Calculations on Se incorporated on the Te sublattice in Sc2Pd9Te in P4/mmm (1 in 4) with r2SCAN meta-GGA yield a lattice parameter a of 3.979 angstrom, a c-axis lattice parameter of 12.17 angstrom, an avg. dopant–NN distance (12 neighbors) of 2.931 angstrom and a ΔV/V (per-atom volumes) of 0.322 %.

With r2SCAN meta-GGA, we obtain for MgZnHg4Se6 in Cm a calculated VBM–CBM gap of 0.2 eV.

With v2-sregTM, we obtain for a neutral Ti vacancy (next to 8 Al and 4 Ti) in Ti5TaAl6 in Cmmm (36-atom cell) a N(E) within ~0.4 eV of E_F of 0.788 states/eV per atom.

With r2SCAN+rVV10, we obtain for a free-standing 2D crystal of MoSn4S10 in C2/m (1 layer) a cleavage energy of 0.3 J/m2.